First-principles data

The silicon-vacancy pair (Si(In)–v(In)) in cubic InP (F-43m, No. 216) was studied in HSE06 (remark: Si_In–v_In can rearrange into a lower defect; shallow levels aren't counted), where its min. stable charge state equals -2 e.
A disordered solid solution of Ga0.933As0.067P (F-43m, No. 216) was studied in r2SCAN, where its mixing energy per atom (ΔE_mix) equals 20.3 meV per atom, its interaction parameter Ω equals 0.652 eV per shared site, its D_calc equals 4.11 g/cm3 and its (V − V_Vegard)/V_Vegard equals -0.4 %.
Within r2SCAN, a (110)-oriented Zr2N surface (P4_2/mnm, No. 136) (Zr termination above Zr2N2) is found to have an azimuthally averaged tensile surface stress of 1.6 N/m.
a (100)-oriented Tl2Sn2S3 surface (C2/c, No. 15) (a half layer of S termination above TlSn, from the bulk band edges) was studied in HSE06, where its electron affinity (EA) equals 4.1 eV.
a (103)-oriented ordered CuGa0.5Al0.5Te2 surface (I-42m, No. 121) (a half layer of Cu termination above Te and Al, from the bulk band edges) was studied in HSE06, where its valence band maximum below the vacuum level equals 5.1 eV.
Within r2SCAN, the nitrogen-nitrogen pair (N(O)–N(O)) in cubic Sc2O3 (Ia-3, No. 206) is found to have a (3+/2+) charge transition level above the VBM of 0.98 eV, a (2+/+) charge transition level above the VBM of 1.99 eV and a (+/2-) charge transition level above the VBM of 2.35 eV.
a (110)-oriented SrO2 surface (C2/c, No. 15) (O termination above Sr) was studied in r2SCAN, where its surface formation energy equals 1.1 J m⁻².
The (116) surface of CuGa2AsSe2 (I-4m2) (ending in CuGa2AsSe2 over CuGa2AsSe2) was studied in r2SCAN, where its outward shift δz of outer Ga atoms with respect to mid-slab equals -0.50 angstrom, its outward shift δz of outer Cu atoms with respect to mid-slab equals -0.55 angstrom and its outward shift δz of outer As atoms with respect to mid-slab equals 0.25 angstrom.